Task: estimate the DFT-PBEsol result for a Fe substitutional on Ga (FeGa) in AlGa$_{2}$ScN$_{4}$ (space group Cmmm, orthorhombic) (1 in 8) (remark: doubtful).
Answer: energy of substitution 0.82 eV

Q: What does N12 give for an In substitutional on Au (InAu) (next to 6 Au and 8 La) in Au$_{3}$La$_{2}$ (space group I4/mmm, tetragonal) (1 in 15)?
A: The DOS within ~0.4 eV of E$_{F}$ is 0.729 states/eV per atom.